VPdPt2 (P4/mmm, tetragonal) by r²SCAN -> field gradient Vzz (Pt) -6.91 ×10²¹ V/m², field gradient's asymmetry (Pt) 0.33
AuH3SI3 (Pc, monoclinic) by r2SCAN+rVV10 -> field gradient Vzz (Au) -19.2 ×10²¹ V/m², field gradient's asymmetry (Au) 0.24, quadrupole coupling size (Au) 254 MHz, highest NQR line (Au) 128 MHz